First-principles data

optB88-vdW//rev-vdW-DF2 predicts that the reaction AlHF2* → AlF2* + H* on Al-terminated NiAl(100) (remark: the same calculation in rev-vdW-DF2 missed its lab check) has an activation barrier from the adsorbed reactant of 0.39 eV and an energy of the transition state relative to the gas-phase reactant of -2.18 eV.
RPBE//rev-vdW-DF2 gives the reaction Co(CO)4* → Co(CO)3* + CO* on Al/Co-terminated CoAl(110) precovered with 3.3 C2H5 per nm² (0.91 nm² cell) (remark: it may split as it lands; the barrier may be too high, as the path starts above the reactants' lowest state) an activation barrier from the adsorbed reactant of 0.90 eV.
r2SCAN+rVV10//rev-vdW-DF2 predicts that O loss from MoO₂Br₂* to give MoOBr₂* and O* on the Si-terminated (112) facet of tetragonal-phase MoSi₂ already carrying 5.6 I adatoms per nm² (in-plane cell area 1.24 nm²) (remark: the same calculation in rev-vdW-DF2 missed its lab check on clean surfaces' barriers; the surface itself rearranges; the layer rearranges into a higher form than its reference, and a lower one may exist; the barrier may be too high, as the path starts above the reactants' lowest state; the search may have missed a lower arrangement of the layer) has an activation barrier from the adsorbed reactant of 1.24 eV.
optB88-vdW//rev-vdW-DF2 gives the dissociation of adsorbed Al(C₂H₅)Cl into adsorbed Al(C₂H₅) and Cl on the Al/Ru-terminated RuAl(110) surface (remark: the same calculation in rev-vdW-DF2 missed its lab check) an activation barrier from the adsorbed reactant of 0.14 eV.